DFT results

Calculations on ordered LiSe0.75S0.25 (P3m1) with MACE-MPA-0 (machine-learned potential) yield a volume of 19.1 Å3/atom.